Calculated properties

Li$_2$Te$_3$U (C2/m, No. 12) was studied in r²SCAN+rVV10, where its formation energy from the elements equals -1.07 eV per atom.

Within DFT (r2SCAN), Ca2RuNbO6 (P21/m) is found to have a formation energy from the elements of -2.68 eV per atom.

In$_2$SbTi$_5$ (I4/mmm, No. 139) was studied in DFT (r2SCAN), where its formation energy from the elements equals -0.35 eV per atom.

Within r²SCAN+rVV10, CeCmBr$_6$ (Amm2, No. 38) is found to have a formation energy from the elements of -2.12 eV per atom.

Within DFT (r2SCAN), Ba$_2$Pd$_2$Sn (Fdd2, No. 43) is found to have a formation energy from the elements of -0.76 eV per atom.

Within r²SCAN+rVV10, CuFr$_2$Sb (Cmcm, No. 63) is found to have a formation energy from the elements of -0.36 eV per atom.

Within r²SCAN+rVV10, Cs2ScTe3 (Cmcm) is found to have a formation energy from the elements of -1.31 eV per atom.

Within DFT (r2SCAN), RbCuSb$_2$Se$_4$·H$_2$O (Pnma, No. 62) is found to have a formation energy from the elements of -0.67 eV per atom.

Cu$_3$MgSc$_4$ (Pmmm, No. 47) was studied in DFT (r2SCAN), where its formation energy from the elements equals -0.16 eV per atom.

C$_{12}$H$_9$NO$_3$S$_2$ (P$\bar{1}$, No. 2) was studied in r²SCAN+rVV10, where its formation energy from the elements equals -0.10 eV per atom.

FeZnZr$_3$ (Fmmm, No. 69) was studied in DFT (r2SCAN), where its formation energy from the elements equals -0.06 eV per atom.

Hf$_3$Ru$_2$ (P4/mmm, No. 123) was studied in DFT (r2SCAN), where its formation energy from the elements equals -0.67 eV per atom.

Within DFT (r2SCAN), Mo$_3$TiV$_3$ (P$\bar{1}$, No. 2) is found to have a formation energy from the elements of -0.08 eV per atom.

Al$_3$Fe$_2$La$_5$ (Cmcm, No. 63) was studied in DFT (r2SCAN), where its formation energy from the elements equals -0.19 eV per atom.

Within r²SCAN+rVV10, Ni(C2H8N2)(C2O4) (C2/m) is found to have a formation energy from the elements of -0.63 eV per atom.

Within r²SCAN+U, AgCuF$_6$Ni (P$\bar{1}$, No. 2) is found to have a formation energy from the elements of -1.82 eV per atom.

AuMg$_3$Pt$_2$ (P4/mmm, No. 123) was studied in DFT (r2SCAN), where its formation energy from the elements equals -0.80 eV per atom.

Within DFT (r2SCAN), CaCuScSe$_3$ (Cmcm, No. 63) is found to have a formation energy from the elements of -1.63 eV per atom.

Rb2NpCl6 (Fm-3m) was studied in r²SCAN+rVV10, where its formation energy from the elements equals -2.33 eV per atom.

Co$_6$MoTi (Pmm2, No. 25) was studied in DFT (r2SCAN), where its formation energy from the elements equals -0.01 eV per atom.

As measured, BiLa (Fm-3m) has a formation enthalpy of -53 kcal/mol (NaCl type). Within r²SCAN+rVV10, B1 BiLa is found to have a formation energy from the elements of -1.30 eV per atom.

Ca5Al2Sb6 (Pbam) was studied in r²SCAN+rVV10, where its formation energy from the elements equals -0.95 eV per atom.

Within DFT (r2SCAN), AcMg$_2$N$_4$Nb (Pmn2$_1$, No. 31) is found to have a formation energy from the elements of -1.25 eV per atom.

F$_2$GeMn$_2$Te$_2$ (P$\bar{4}$m2, No. 115) was studied in DFT (r2SCAN), where its formation energy from the elements equals -1.17 eV per atom.